Within r2SCAN+rVV10, triclinic B2 O13 Si5 (space group P1, #1) is found to have a static dielectric constant of 3.9.

ferroelectric LiTaO3 (space group R3c, #161) was studied in the Bethe-Salpeter equation (on r2SCAN's bands), where its binding energy of the lowest singlet exciton by the Bethe-Salpeter equation equals 0.712 eV, its height of the first bright exciton above the lowest singlet equals 172 meV, its total oscillator strength of the first bright exciton equals 1.52 per nm³ and its height of the lowest singlet exciton above the lowest triplet equals 173.4 meV.

Within r2SCAN+rVV10, orthorhombic K2 Pd1 Se2 (space group Immm, #71) is found to have a calculated band gap of 1.03 eV.

Within r2SCAN+rVV10, cubic Na3 Ta1 Te4 (space group I-43m, #217) is found to have a volume of 31.6 Å³ per atom.

tetragonal B2 Ba1 S4 (space group I422, #97) (temperature: 300) was studied in Boltzmann equation in r2SCAN, where its mean lattice thermal conductivity at 300 K by the Boltzmann equation in r2SCAN equals 8.91 W/(m K).

MgCuSn (space group F-43m) was studied in DFT-r2SCAN, where its phonon-limited resistivity at 300 K along the best direction in r2SCAN equals 5.81 μΩ cm.

BaTa2Nb2O6 (space group P4/mmm) was studied in DFT-r2SCAN, where its formation energy equals -2.68 eV per atom.

Within phonons alone in PBEsol, at 300 K, tetragonal Al2 Ga1 Zr1 (space group I4/mmm, #139) is found to have a mean free path of electrons at 300 K of 14.0 nm.